[HSE06] orthorhombic SnGeSi₆ (Pmm2), at 1 GPa (remark: without LO-TO splitting): maximum zone-center phonon frequency (no LO-TO splitting) = 500 cm^-1
[MACE-MPA-0 (machine-learned potential)] orthorhombic MgRuGa (Pmmm), +0.8% biaxial strain parallel to (100) (remark: without LO-TO splitting): maximum zone-center phonon frequency (no LO-TO splitting) = 262 cm^-1